Calculated properties

formula; symmetry; functional; average distance from Sr to its 4 nearest neighbors [angstrom]
Sr5Ca3Ru2N8; P1; DFT (r2SCAN); 2.610
Sr3Ca5Ru2N8; P1; DFT (r2SCAN); 2.570